First-principles data

Task: estimate the LAK on r²SCAN geometries result for a Ga atom (bonded to 4 O; 2.68 Å from the defect) at interstitial H (charge -1; as a hydroxyl; nearest metals In at 2.6 Å, In at 2.6 Å, In at 2.6 Å, Ga at 2.7 Å and Zn at 2.9 Å) in amorphous phase of In-Ga-Zn-O with 5:1:6 cation stoichiometry (remark: such values missed their lab check; a learned potential made the glass; it may ionize in a larger cell; metals trap two of the electrons, and in HSE06 such forms are almost never as stable as charge +1; includes a lasting rearrangement of the glass).
Answer: quadrupole coupling C_Q of ⁷¹Ga 20.5 MHz

Task: estimate the HSE06 on r²SCAN geometries result for a Ga atom (bonded to 4 O; 2.96 Å from the defect) at an O vacancy holding one H (charge +1; as H on metal; the missing O was bonded to 2 Ga and 2 Zn; nearest metals Zn at 1.7 Å, Ga at 1.9 Å, Ga at 2.3 Å, Zn at 2.4 Å and Ga at 3.4 Å) in amorphous phase of In-Ga-Zn-O with 1:3:2 cation stoichiometry (remark: such values missed their lab check; a learned potential made the glass).
Answer: quadrupole coupling C_Q of ⁷¹Ga -19.5 MHz

Task: estimate the LAK on r²SCAN geometries result for a Ga atom (bonded to 6 O at 1.96 to 2.33 Å) in amorphous In-Ga oxide (In:Ga = 1:2) (defect-free, quenched sample 4) (remark: such values missed their lab check; a learned potential made the glass).
Answer: quadrupole coupling C_Q of ⁷¹Ga 12.2 MHz

Task: estimate the r²SCAN result for a Ga atom (bonded to 5 O; 3.36 Å from the defect) at an O vacancy holding one H (charge -1; as H on metal; the missing O was bonded to 3 Ga; nearest metals Ga at 1.6 Å, Ga at 2.1 Å, Ga at 2.2 Å, Zn at 3.2 Å and Ga at 3.6 Å) in amorphous Ga-Zn-O with Ga:Zn = 5:1 (remark: such values missed their lab check; a learned potential made the glass; metals trap two of the electrons).
Answer: quadrupole coupling C_Q of ⁷¹Ga 11.4 MHz and field-gradient asymmetry η 0.58

Task: estimate the HSE06 on r²SCAN geometries result for a Ga atom (bonded to 4 O; 3.12 Å from the defect) at an O vacancy (charge +2; the missing O was bonded to 4 Ga; nearest metals Ga at 2.2 Å, Ga at 2.3 Å, Ga at 3.1 Å, Ga at 3.1 Å and Ga at 3.1 Å) in amorphous In-Ga-O with In:Ga = 1:5 (remark: such values missed their lab check; a learned potential made the glass; includes a lasting rearrangement of the glass).
Answer: quadrupole coupling C_Q of ⁷¹Ga 22.6 MHz

Task: estimate the HSE06 on r²SCAN geometries result for a Ga atom (bonded to 4 O; to 5 O without the defect; 3.93 Å from the defect) at an O vacancy (charge +2; the missing O was bonded to 2 In and 1 Ga; nearest metals Ga at 1.9 Å, In at 2.5 Å, In at 2.8 Å, In at 3.2 Å and In at 3.6 Å) in amorphous In-Ga oxide (In:Ga = 2:1) (remark: such values missed their lab check; a learned potential made the glass; includes a lasting rearrangement of the glass).
Answer: quadrupole coupling C_Q of ⁷¹Ga -14.5 MHz

Task: estimate the LAK on r²SCAN geometries result for a Ga atom (with a share of the trapped electrons; neighbours O at 1.91, 1.92 and 2.09 Å; nearest metal In at 2.82 Å; 2.26 Å from the defect) at an O vacancy holding one H (charge -1; as H on metal; the missing O was bonded to 1 In, 1 Ga and 1 Zn; nearest metals In at 1.8 Å, Zn at 2.1 Å, Ga at 2.3 Å, In at 3.2 Å and In at 3.3 Å) in amorphous phase of In-Ga-Zn-O with 2:3:1 cation stoichiometry (remark: such values missed their lab check; a learned potential made the glass; it may ionize in a larger cell; metals trap two of the electrons, and in HSE06 such forms are almost never as stable as charge +1; includes a lasting rearrangement of the glass).
Answer: quadrupole coupling C_Q of ⁷¹Ga -30.3 MHz and field-gradient asymmetry η 0.74

Q: What does LAK on r²SCAN geometries give for a Ga atom (bonded to 4 O; 3.44 Å from the defect) at interstitial H (charge -1; as a hydroxyl; nearest metals Zn at 2.4 Å, Zn at 2.5 Å, Zn at 2.6 Å, Zn at 2.6 Å and Ga at 3.2 Å) in amorphous Ga-Zn-O with Ga:Zn = 1:2 (remark: such values missed their lab check; a learned potential made the glass; metals trap two of the electrons, and in HSE06 such forms are almost never as stable as charge +1; includes a lasting rearrangement of the glass)?
A: The quadrupole coupling C_Q of ⁷¹Ga is 19.1 MHz.

Task: estimate the r²SCAN result for a Ga atom (neighbours O at 1.82, 1.91 and 1.95 Å; H at 1.57 Å; nearest metal Zn at 2.97 Å; 1.57 Å from the defect) at an O vacancy with one H 2.7 Å away (charge -1; as H on metal; the missing O was bonded to 1 In, 1 Ga and 1 Zn; the metals nearest to the vacant site are Zn at 1.8 Å, In at 1.8 Å, In at 2.8 Å, In at 2.9 Å and Ga at 3.1 Å) in amorphous phase of In-Ga-Zn-O with 4:2:3 cation stoichiometry (remark: such values missed their lab check; a learned potential made the glass; metals trap two of the electrons, and in HSE06 such forms are almost never as stable as charge +1).
Answer: quadrupole coupling C_Q of ⁷¹Ga -24.5 MHz and field-gradient asymmetry η 0.80

Task: estimate the r²SCAN result for a Ga atom (bonded to 4 O; 3.45 Å from the defect) at an O vacancy holding one H (charge -1; as H on metal; the missing O was bonded to 2 Ga and 1 Zn; nearest metals Ga at 1.2 Å, Ga at 1.8 Å, Zn at 2.1 Å, Ga at 3.4 Å and Ga at 3.7 Å) in amorphous Ga-Zn-O with Ga:Zn = 1:1 (remark: such values missed their lab check; a learned potential made the glass; metals trap two of the electrons).
Answer: quadrupole coupling C_Q of ⁷¹Ga 12.1 MHz and field-gradient asymmetry η 0.48

Q: What does LAK on r²SCAN geometries give for a Ga atom (with a share of the trapped electrons; neighbours O at 1.88, 1.90 and 1.94 Å; H at 1.96 Å; nearest metal In at 2.74 Å; 1.61 Å from the defect) at an O vacancy holding one H (charge -1; as H on metal; the missing O was bonded to 2 In and 2 Ga; nearest metals Ga at 1.6 Å, In at 2.1 Å, Ga at 2.2 Å, In at 2.8 Å and Zn at 3.4 Å) in amorphous In-Ga-Zn oxide (In:Ga:Zn = 3:2:1) (remark: such values missed their lab check; a learned potential made the glass; it may ionize in a larger cell; metals trap two of the electrons, and in HSE06 such forms are almost never as stable as charge +1; the sign means little, as η is near 1)?
A: The quadrupole coupling C_Q of ⁷¹Ga is -22.3 MHz and the field-gradient asymmetry η is 0.84.

Task: estimate the HSE06 on r²SCAN geometries result for a Ga atom (bonded to 4 O; 3.98 Å from the defect) at interstitial H (charge -1; as a hydroxyl; nearest metals Ga at 2.4 Å, Ga at 2.4 Å, Ga at 2.6 Å, Ga at 2.9 Å and Ga at 3.0 Å) in amorphous Ga-Zn oxide (Ga:Zn = 2:1) (remark: such values missed their lab check; a learned potential made the glass; metals trap two of the electrons; includes a lasting rearrangement of the glass).
Answer: quadrupole coupling C_Q of ⁷¹Ga -16.2 MHz

Task: estimate the LAK on r²SCAN geometries result for a Ga atom (bonded to 4 O at 1.82 to 1.86 Å) (the higher in coupling of 2 such) in amorphous phase of In-Ga-Zn-O with 1:4:1 cation stoichiometry (quenched, defect-free, sample ID 7) (remark: such values missed their lab check; a learned potential made the glass).
Answer: quadrupole coupling C_Q of ⁷¹Ga 9.4 MHz

Q: What does LAK on r²SCAN geometries give for a Ga atom (bonded to 4 O; 1.75 Å from the defect) at an O vacancy (charge +2; the missing O was bonded to 1 In and 2 Ga; nearest metals Ga at 1.7 Å, Ga at 1.8 Å, In at 2.1 Å, Ga at 2.9 Å and Ga at 3.2 Å) in amorphous In-Ga-O with In:Ga = 1:1 (remark: such values missed their lab check; a learned potential made the glass; includes a lasting rearrangement of the glass)?
A: The quadrupole coupling C_Q of ⁷¹Ga is 17.1 MHz.

Q: What does r²SCAN give for a Ga atom (bonded to 4 O; 2.22 Å from the defect) at interstitial H (charge -1; as H on metal; nearest metals Zn at 1.6 Å, Ga at 2.2 Å, Ga at 2.6 Å, Ga at 3.0 Å and Zn at 3.1 Å) in amorphous phase of In-Ga-Zn-O with 1:1:4 cation stoichiometry (remark: such values missed their lab check; a learned potential made the glass; usually not the lowest form at this charge; includes a lasting rearrangement of the glass)?
A: The quadrupole coupling C_Q of ⁷¹Ga is 30.7 MHz and the field-gradient asymmetry η is 0.46.

Task: estimate the r²SCAN result for a Ga atom (bonded to 6 O; to 5 O without the defect; 3.85 Å from the defect) at interstitial H (charge -1; as H on metal; nearest metals Ga at 1.6 Å, Zn at 2.1 Å, In at 2.8 Å, Zn at 3.0 Å and Zn at 3.2 Å) in amorphous phase of In-Ga-Zn-O with 1:2:1 cation stoichiometry (remark: such values missed their lab check; a learned potential made the glass; usually not the lowest form at this charge).
Answer: quadrupole coupling C_Q of ⁷¹Ga -12.0 MHz and field-gradient asymmetry η 0.68